Calculated properties

PtSn3O5 (platinum tin oxide) (P2/m) by r2SCAN+rVV10 -> calculated Eg 0.00 eV
Cu2FeRh3O7 (P-1) by r2SCAN+U -> magnetic moment 0.00 μ_B/atom